Calculated properties

Sr4AlTaO8(1 1 1) in Cmmm, top layer half a layer of O, then 2 Sr
functional: r²SCAN
depth of empty surface states below the conduction band minimum: 0.64 eV
tensile surface stress τ averaged over in-plane directions: 1.1 N/m

Ca2Co3O8(0 1 -1) in P-1, top layer O, then O and CaCo
functional: r2SCAN+U
depth of empty surface states below the conduction band minimum: 0.28 eV
tensile surface stress τ averaged over in-plane directions: 1.3 N/m

PN2H in P212121, (001) surface, ending in H over N and P
functional: r²SCAN
depth of empty surface states below the conduction band minimum: 0.83 eV
tensile surface stress τ averaged over in-plane directions: -0.1 N/m

Ca5VO6(1 0 -1) in C2/m, top layer Ca5VO6, then Ca5VO6
functional: r2SCAN+U
depth of empty surface states below the conduction band minimum: 0.94 eV
tensile surface stress τ averaged over in-plane directions: 2.1 N/m

cubic antiperovskite Ca3GeO(1 1 0) in Pm-3m, top layer half a layer of Ca, then CaGeO
functional: r²SCAN
remark: The ionisation energy lies outside the usual range, so it may be wrong
depth of empty surface states below the conduction band minimum: 0.25 eV
tensile surface stress τ averaged over in-plane directions: 0.6 N/m

MnGa2TeO8(0 1 0) in Cmmm, top layer 2 O, then MnGa2TeO4
functional: r2SCAN+U
depth of empty surface states below the conduction band minimum: 0.24 eV
tensile surface stress τ averaged over in-plane directions: 1.7 N/m

ZnMn2O4 in I41/amd, (110) surface, ending in half a plane of Zn over 2 O
functional: r2SCAN+U
depth of empty surface states below the conduction band minimum: 0.83 eV
tensile surface stress τ averaged over in-plane directions: 2.7 N/m

barium hexahydroxocuprate(II) (Ba2Cu(OH)6) in P21/c, (0 1 0) facet, top layer H, then half a layer of O4H2 and BaH
functional: r²SCAN
depth of empty surface states below the conduction band minimum: 0.97 eV
tensile surface stress τ averaged over in-plane directions: 0.3 N/m

Gd2Zn(SO4)2(TeO3)2(0 1 0) in P-1, top layer O, then O and OTe
functional: r²SCAN
depth of empty surface states below the conduction band minimum: 0.11 eV
tensile surface stress τ averaged over in-plane directions: 0.2 N/m

VP2O7(1 0 0) in Fdd2, top layer O, then P
functional: r2SCAN+U
depth of empty surface states below the conduction band minimum: 0.57 eV
tensile surface stress τ averaged over in-plane directions: 0.7 N/m

tetragonal scheelite bismuth orthovanadate(0 0 1), top layer 2 O, then BiV
functional: r²SCAN
depth of empty surface states below the conduction band minimum: 0.13 eV
tensile surface stress τ averaged over in-plane directions: 0.7 N/m

SrMg2O3(0 1 1) in Immm, top layer half a layer of Sr, then O
functional: r²SCAN
depth of empty surface states below the conduction band minimum: 1.13 eV
tensile surface stress τ averaged over in-plane directions: 1.0 N/m